According to PBE, MoReTe4 (P-6m2) has a density of states within about 0.2 eV of the Fermi level of 0.548 states/eV per atom, a spin polarisation near the Fermi level of 28.32 % and a largest spin moment on one atom of 0.501 μB.
At the r2SCAN level, Cd3Al2Pb3C2 (P-6m2) (at 3 GPa) shows a density of states within about 0.2 eV of the Fermi level of 0.413 states/eV per atom.
At the PBEsol level, AsSe (Fm3̄m, No. 225) (at the lattice parameters of AsTe) (remark: doubtful) shows a density of states within about 0.2 eV of the Fermi level of 0.781 states/eV per atom and a mean Fermi velocity of 11.03 10⁵ m/s.
According to WC, a free-standing 2D crystal of TiSSe (+3% in-plane uniaxial strain perpendicular to the shortest lattice vector, other dimensions fixed) has a density of states within about 0.2 eV of the Fermi level of 0.225 states/eV per atom.
At the vdW-DF-C09 level, IrPt₂Te₆ (C2/m, No. 12) shows a density of states within about 0.2 eV of the Fermi level of 0.236 states/eV per atom.
At the LDA level, Pd₃Ni₃GeSi₂ (Pm, No. 6) (under uniaxial strain of -3% in the [100] direction) shows a density of states within about 0.2 eV of the Fermi level of 0.251 states/eV per atom.
At the PBEsol level, TiTaO₄ (Cmmm, No. 65) shows a density of states within about 0.2 eV of the Fermi level of 0.509 states/eV per atom, a spin polarisation near the Fermi level of 59.15 % and a largest spin moment on one atom of 0.611 μB.
At the PBEsol level, InBP₂ (P3̄m1, No. 164) (at the lattice parameters of ScBP₂) shows a density of states within about 0.2 eV of the Fermi level of 0.350 states/eV per atom.
According to PBEsol, Sr₂NbTiO₆ (I4/m, No. 87) has a density of states within about 0.2 eV of the Fermi level of 0.211 states/eV per atom.
At the AM05 level, NbTiCo₄ (F4̄3m, No. 216) shows a density of states within about 0.2 eV of the Fermi level of 1.512 states/eV per atom and a largest spin moment on one atom of 0.006 μB.
At the PBEsol level, ZrHfSi₂ (P2₁/m, No. 11) shows a density of states within about 0.2 eV of the Fermi level of 0.239 states/eV per atom.
At the LDA+U level, GdNi₅ (P6/mmm, No. 191) (under uniaxial strain of +3% in the [112̄0] direction) shows a density of states within about 0.2 eV of the Fermi level of 1.153 states/eV per atom, a spin polarisation near the Fermi level of 16.33 % and a largest spin moment on one atom of 6.936 μB.
According to r2SCAN, HfZrN₂ (P4/mmm, No. 123) (+2% strain along the [100] axis, no transverse cell relaxation) has a density of states within about 0.2 eV of the Fermi level of 0.309 states/eV per atom, a mean Fermi velocity of 10.14 10⁵ m/s, an energy relative to the unstrained cell of 6.486 meV/atom and a uniaxial stress, positive in tension of 8.961 GPa.
According to BLYP, Sr₂MgReO₆ (Fm3̄m, No. 225) (remark: doubtful: the smearing may have much effect on the result) has a density of states within about 0.2 eV of the Fermi level of 0.422 states/eV per atom, a spin polarisation near the Fermi level of 55.13 % and a largest spin moment on one atom of 0.344 μB.
According to PBE, Sr₂RuNbO₆ (P4/mmm, No. 123) has a density of states within about 0.2 eV of the Fermi level of 0.246 states/eV per atom, a spin polarisation near the Fermi level of -44.57 % and a largest spin moment on one atom of 0.881 μB.
According to PBEsol, Ni₄GeSi₃ (Pm, No. 6) (under biaxial strain of -3% in the (001) plane) has a density of states within about 0.2 eV of the Fermi level of 0.308 states/eV per atom and a mean in-plane stress, positive in tension of -9.169 GPa.
According to PBE, K2OsCl4Br2 (Imm2) (at 1 GPa) has a density of states within about 0.2 eV of the Fermi level of 0.564 states/eV per atom, a spin polarisation near the Fermi level of -99.58 % and a largest spin moment on one atom of 1.403 μB.
At the PBEsol level, Pd shows a density of states within about 0.2 eV of the Fermi level of 2.122 states/eV per atom, a mean Fermi velocity of 2.970 10⁵ m/s, a shear modulus (Hill average) of 55.57 GPa, a Young's modulus (Hill average) of 152.9 GPa, an elastic constant C11 of 246.5 GPa and an elastic constant C12 of 184.0 GPa. Experimentally, it has a shear modulus of 50 GPa (fcc, 293 K), a Young's modulus of 124 GPa (in tension), a C11 of 226.51 GPa (single crystal, 220 K) and a C12 of 176 GPa (fcc, 298 K).
At the PBE level, FeB-type TiSi (under biaxial strain of +0.75% in the (001) plane) shows a density of states within about 0.2 eV of the Fermi level of 0.314 states/eV per atom, an energy relative to the unstrained cell of 1.150 meV/atom and a mean in-plane stress, positive in tension of 2.291 GPa.
According to WC, VFe (Pm-3m) (on the lattice of VRu) has a density of states within about 0.2 eV of the Fermi level of 1.219 states/eV per atom, a mean Fermi velocity of 2.951 10⁵ m/s, a spin polarisation near the Fermi level of 56.90 % and a largest spin moment on one atom of 1.382 μB. Experimentally, unstrained VFe (CsCl type, ordered, Pm-3m) has an ordered moment of 1.14 μB (for Fe, approximate, derived from sublattice moments of 80% ordered sample).
At the r2SCAN level, MnVP2 (P-3m1) shows a density of states within about 0.2 eV of the Fermi level of 0.515 states/eV per atom, a mean Fermi velocity of 3.100 10⁵ m/s, a spin polarisation near the Fermi level of -23.25 % and a largest spin moment on one atom of 2.589 μB.
According to r2SCAN+rVV10, WNbCSi (R3m, No. 160) has a density of states within about 0.2 eV of the Fermi level of 0.756 states/eV per atom and a mean Fermi velocity of 4.007 10⁵ m/s.
At the RPBE level, Zr₂PtAg (P4/mmm, No. 123) shows a density of states within about 0.2 eV of the Fermi level of 1.073 states/eV per atom and a mean Fermi velocity of 3.534 10⁵ m/s.
According to r2SCAN, LaTiAl₂O₆ (R32, No. 155) has a density of states within about 0.2 eV of the Fermi level of 0.271 states/eV per atom, a spin polarisation near the Fermi level of 100 % and a largest spin moment on one atom of 0.768 μB.
At the PBEsol level, Pt₄GeV (P6̄m2, No. 187) (under biaxial strain of +1.2% in the (0001) plane) shows a density of states within about 0.2 eV of the Fermi level of 0.891 states/eV per atom, a spin polarisation near the Fermi level of 31.58 %, a largest spin moment on one atom of 1.053 μB, an energy relative to the unstrained cell of 5.087 meV/atom and a mean in-plane stress, positive in tension of 4.800 GPa.
According to LDA, hexagonal ReB₂ (P6₃/mmc, No. 194) (under an applied pressure of 2 GPa) has a density of states within about 0.2 eV of the Fermi level of 0.208 states/eV per atom.
According to revPBE, NiCuAl₄ (Cmmm, No. 65) (at the lattice parameters of PtCuAl₄) has a density of states within about 0.2 eV of the Fermi level of 0.358 states/eV per atom.
According to PBEsol, FeCo₃Ni (Cm, No. 8) ((001)-plane biaxial strain: -2.25%, cell clamped out of plane) has a density of states within about 0.2 eV of the Fermi level of 1.037 states/eV per atom, a spin polarisation near the Fermi level of -53.95 %, a largest spin moment on one atom of 2.383 μB and a mean in-plane stress, positive in tension of -13.70 GPa.
According to r2SCAN, W₄AlN₅ (I4/m, No. 87) (under an applied pressure of 3 GPa) (remark: doubtful) has a density of states within about 0.2 eV of the Fermi level of 0.173 states/eV per atom.
According to vdW-DF-C09, TiNi₂Zn (Fm3̄m, No. 225) has a density of states within about 0.2 eV of the Fermi level of 0.748 states/eV per atom and a mean Fermi velocity of 3.581 10⁵ m/s.
At the PBEsol level, Ba₂TiMnSb₄ (I4̄m2, No. 119) (applied [110]–[001] shear of +0.75%) (remark: doubtful) shows a density of states within about 0.2 eV of the Fermi level of 0.522 states/eV per atom, a spin polarisation near the Fermi level of -77.85 %, a largest spin moment on one atom of 3.567 μB, an energy relative to the unstrained cell of 0.151 meV/atom and a shear stress of 0.214 GPa.
According to r2SCAN, Ti₂Nb₃N₅ (C2/m, No. 12) (under uniaxial strain of -1% in the [100] direction) has a density of states within about 0.2 eV of the Fermi level of 0.419 states/eV per atom, an energy relative to the unstrained cell of 0.903 meV/atom and a uniaxial stress, positive in tension of -2.484 GPa.